Simulation summary

formula  space group  method  energy of mixing from TaNbWS6 and TaNbWSe6 in the Cm structure [meV/atom]
TaNbWSe5S  Cm  PBE+D3(BJ)  -3.792